Simulation summary

DFT (r2SCAN) predicts that Si at the Σ5 (210)[001] symmetric tilt grain boundary in fcc Cu (substituting for Cu, 7.0 solute atoms per nm²) (remark: the solute changed the boundary's structure) has a nearest-neighbor Si-Cu distance (shortest) of 2.25 Å, a Bader charge qB of the Si impurity of 0.17 e and a Δδn (normal expansion, relative to clean GB) of 0.13 Å.